According to r2SCAN+rVV10, Cs2Tl3Zn2F9 (space group I4/mmm) has a density of 6.84 g/cm³, an energy above competing phases of 32 meV/atom and a cohesive energy of 3.70 eV/atom.

At the r2SCAN+U+rVV10 level, Cr$_{2}$TaO$_{6}$ (space group No. 136) shows a volume of 10.3 Å³/atom.